Task: estimate the BEEF-vdW against the same mixture result for Ti₂WB₆ (titanium tungsten boride) (R-3m) (compare: mixture).
Answer: E(compound) − E(competing-phase mixture) in BEEF-vdW 26 meV per atom

Q: What does BEEF-vdW against the same mixture give for ScTi10As12 (P3m1) (compare: mixture)?
A: The E(compound) − E(competing-phase mixture) in BEEF-vdW is 44 meV per atom.

Task: estimate the BEEF-vdW against the same mixture result for half-Heusler HfNiSn (F-43m) (compare: mixture).
Answer: E(compound) − E(competing-phase mixture) in BEEF-vdW -110 meV per atom

Task: estimate the BEEF-vdW against the same mixture result for CaRhSi (calcium rhodium silicide) (P4/nmm) (compare: mixture).
Answer: E(compound) − E(competing-phase mixture) in BEEF-vdW 16 meV per atom

Task: estimate the BEEF-vdW against the same mixture result for KTh3As4 (R-3m) (compare: mixture).
Answer: E(compound) − E(competing-phase mixture) in BEEF-vdW -1 meV per atom

Task: estimate the BEEF-vdW against the same mixture result for Li₂BaI₄ (lithium barium iodide) (P4/nbm) (compare: mixture).
Answer: E(compound) − E(competing-phase mixture) in BEEF-vdW -9 meV per atom

Q: What does BEEF-vdW against the same mixture give for the La-Rh-Bi compound LaRhBi (Pnma) (compare: mixture)?
A: The E(compound) − E(competing-phase mixture) in BEEF-vdW is 16 meV per atom.

Q: What does BEEF-vdW against the same mixture give for TiSi2-type TiGe₂ (compare: mixture)?
A: The E(compound) − E(competing-phase mixture) in BEEF-vdW is 21 meV per atom.